formula & space group & system & functional & ΔH_f [eV atom⁻¹] \\
\hline
Nb6Al6MgO18 & R-3 & - & r2SCAN & -2.92 \\
KMn2AsTe & I4mm & - & r2SCAN+rVV10 & -0.75 \\
ThCo2Si2 & I4/mmm & - & r2SCAN & -0.74 \\
MoV2O6 & Cm & - & r2SCAN+U & -2.08 \\
BaMnO2 & Pna21 & - & r2SCAN & -2.34 \\
Mn4IrGa & P21/m & - & r2SCAN & -0.31 \\
thortveitite-type Sc2Ge2O7 & C2/m & - & r2SCAN & -2.76 \\
Zn7W3O13 & P1 & no spin & r2SCAN & -1.71 \\